Simulation summary

1. Cd3PtGa3Ge2 [P-62m]: DFT (r2SCAN) (remark: doubtful) mean distance to the nearest neighbour 2.703 Å, mean distance from the Cd site to its 11 nearest neighbours 3.061 Å
2. CH₃N₃O₂Se [P-1], on the lattice of CH3N3O2S: HSE06+D3 mean distance to the nearest neighbour 1.266 Å, mean distance from the Se site to its 2 nearest neighbours 1.610 Å
3. NaCl-type cadmium telluride, +1.6% uniaxial strain along [001], other dimensions held: DFT (r2SCAN) mean distance to the nearest neighbour 3.042 Å, shortest distance from Te to its first shell of neighbours 3.042 Å, longest distance from Te to its first shell of neighbours 3.091 Å
4. Ga₃BP₂Sb₂ [Cm], +4.5% shear strain between [100] and [010]: DFT (r2SCAN) mean distance to the nearest neighbour 2.281 Å, shortest distance from Ga to its first shell of neighbours 2.340 Å, longest distance from Ga to its first shell of neighbours 2.658 Å
5. SrPb2Te3 [Immm], on the lattice of SrSn2Te3: DFT (PBEsol) mean distance to the nearest neighbour 3.195 Å, mean distance from the Pb site to its 6 nearest neighbours 3.199 Å
6. La4PdAg3 [Pmm2], +1.5% biaxial strain in the (001) plane, other dimensions held: DFT (r2SCAN) mean distance to the nearest neighbour 3.085 Å, shortest distance from La to its first shell of neighbours 3.053 Å, longest distance from La to its first shell of neighbours 3.429 Å
7. Sn₂AuCu₉ [P4/mmm], on the lattice of Pd9AuSn2: DFT (PBEsol) mean distance to the nearest neighbour 2.731 Å, mean distance from the Cu site to its 12 nearest neighbours 2.801 Å
8. NiCo₂Ta [I-4m2], +3% shear strain between [100] and [001]: DFT (r2SCAN) mean distance to the nearest neighbour 2.540 Å, shortest distance from Ta to its first shell of neighbours 2.545 Å, longest distance from Ta to its first shell of neighbours 2.617 Å